Calculated properties

Crystal; Space group; Case; Functional; Result
Hg4S2SeTe; P3m1; -; MACE-MPA-0 (machine-learned potential); lowest optical phonon at the zone centre (negative if imaginary) 18.33 cm⁻¹
Be2CdN2; P-3m1; at the lattice parameters of MgBe2N2; PBEsol; "lowest optical phonon at the zone centre (negative if imaginary) 214.3 cm⁻¹; mean electronic relative permittivity 6.096; long-wavelength refractive index (mean over directions) 2.469; birefringence (extraordinary less ordinary index) 0.221"
C (carbon); Ia-3; -; PET-OMAD-S (machine-learned potential); lowest optical phonon at the zone centre (negative if imaginary) 812.7 cm⁻¹
cubic SrTiO3; Pm-3m; -1% uniaxial strain along [110]; PET-MAD-S 1.6 (machine-learned potential); lowest optical phonon at the zone centre (negative if imaginary) -82.95 cm⁻¹
spinel hafnium(IV) nitride; -; -; MACE-MPA-0 (machine-learned potential); lowest optical phonon at the zone centre (negative if imaginary) 40.90 cm⁻¹
MgGeN2 (magnesium germanium nitride); P3m1; external pressure of 8 GPa; PET-OMat-S (machine-learned potential); lowest optical phonon at the zone centre (negative if imaginary) 141.4 cm⁻¹
Ga4Na; I4/mmm; biaxially strained by -2.4% in the (001) plane; PBE; lowest optical phonon at the zone centre (negative if imaginary) 40.78 cm⁻¹
L10 NiFe; P4/mmm; at 9 GPa; PET-OMat-S (machine-learned potential); lowest optical phonon at the zone centre (negative if imaginary) 245.9 cm⁻¹